With PET-OMat-S (machine-learned potential), we obtain for AsNbOs in #216 a polycrystalline longitudinal elastic wave velocity v<sub>l</sub> of 5.052 km s⁻¹, a polycrystalline transverse sound velocity of 2.472 km s⁻¹ and a Debye temperature from elastic wave velocities of 313.9 K.
Calculations on N<sub>3</sub>Nb<sub>2</sub>Ti in #8 with DFT-PBEsol yield a polycrystalline longitudinal elastic wave velocity v<sub>l</sub> of 8.883 km s⁻¹, a polycrystalline transverse sound velocity of 5.232 km s⁻¹ and a Debye temperature from elastic wave velocities of 794.1 K.
With PET-OMAD-S (machine-learned potential), we obtain for Ba<sub>2</sub>O<sub>6</sub>RhV in #225 a polycrystalline longitudinal elastic wave velocity v<sub>l</sub> of 6.460 km s⁻¹, a polycrystalline transverse sound velocity of 3.566 km s⁻¹ and a Debye temperature from elastic wave velocities of 513.9 K.
With PET-OMAD-S (machine-learned potential), we obtain for ordered TaW<sub>0.5</sub>Mo<sub>0.5</sub> in #216 a polycrystalline longitudinal elastic wave velocity v<sub>l</sub> of 4.418 km s⁻¹, a polycrystalline transverse sound velocity of 2.024 km s⁻¹ and a Debye temperature from elastic wave velocities of 267.2 K.
With DFT-PBEsol, we obtain for CoLaNiSe<sub>6</sub>Y in #146 a polycrystalline longitudinal elastic wave velocity v<sub>l</sub> of 4.255 km s⁻¹, a polycrystalline transverse sound velocity of 1.847 km s⁻¹ and a Debye temperature from elastic wave velocities of 229.6 K.
Calculations on CoFe<sub>2</sub>Pt<sub>6</sub>Zr<sub>3</sub> in #12 with DFT-r2SCAN yield a polycrystalline longitudinal elastic wave velocity v<sub>l</sub> of 4.734 km s⁻¹, a polycrystalline transverse sound velocity of 2.564 km s⁻¹ and a Debye temperature from elastic wave velocities of 341.2 K.
With PET-OMat-S (machine-learned potential), we obtain for NaLaAuAs in F-43m a polycrystalline longitudinal elastic wave velocity v<sub>l</sub> of 3.356 km s⁻¹, a polycrystalline transverse sound velocity of 1.746 km s⁻¹ and a Debye temperature from elastic wave velocities of 200.2 K.
Calculations on AuCa<sub>2</sub>P in #225 with PET-MAD-S 1.6 (machine-learned potential) yield a polycrystalline longitudinal elastic wave velocity v<sub>l</sub> of 4.078 km s⁻¹, a polycrystalline transverse sound velocity of 2.323 km s⁻¹ and a Debye temperature from elastic wave velocities of 272.1 K.
Calculations on Hf5TiS6 in P-62m with DFT-PBEsol yield a polycrystalline longitudinal elastic wave velocity v<sub>l</sub> of 5.572 km s⁻¹, a polycrystalline transverse sound velocity of 3.262 km s⁻¹ and a Debye temperature from elastic wave velocities of 424.7 K.
With DFT-PBEsol, we obtain for CN<sub>2</sub>VZr<sub>2</sub> in #8 a polycrystalline longitudinal elastic wave velocity v<sub>l</sub> of 7.387 km s⁻¹, a polycrystalline transverse sound velocity of 3.846 km s⁻¹ and a Debye temperature from elastic wave velocities of 572.1 K.
Calculations on BaMnSnSb in Cmcm with DFT-PBEsol yield a polycrystalline longitudinal elastic wave velocity v<sub>l</sub> of 3.498 km s⁻¹, a polycrystalline transverse sound velocity of 1.865 km s⁻¹ and a Debye temperature from elastic wave velocities of 205.8 K.
With MACE-MPA-0 (machine-learned potential), we obtain for LiRhNiIn in F-43m a polycrystalline longitudinal elastic wave velocity v<sub>l</sub> of 4.246 km s⁻¹, a polycrystalline transverse sound velocity of 1.866 km s⁻¹ and a Debye temperature from elastic wave velocities of 256.2 K.